DFT results

## amorphous In-Ga-Zn-O (In:Ga:Zn = 2:1:1), 18 Ga atoms, defect-free, quenched sample 8
r²SCAN results
remark: not checked against measurements; a learned potential made the glass
site-averaged Ga 1s binding energy shift ΔE_B neglecting final-state effects for the 11 atoms with a first coordination shell of 4 O, relative to the overall Ga average: -0.02 eV
site-averaged Ga 1s binding energy shift ΔE_B neglecting final-state effects for the 7 atoms with a first coordination shell of 5 O, relative to the overall Ga average: 0.03 eV

## amorphous In-Ga-Zn oxide (In:Ga:Zn = 3:1:1), 14 Ga atoms, defect-free, quenched sample 6
r²SCAN results
remark: not checked against measurements; a learned potential made the glass
site-averaged Ga 1s binding energy shift ΔE_B neglecting final-state effects for the 10 atoms with a first coordination shell of 4 O, relative to the overall Ga average: -0.04 eV
site-averaged Ga 1s binding energy shift ΔE_B neglecting final-state effects for the 4 atoms with a first coordination shell of 5 O, relative to the overall Ga average: 0.11 eV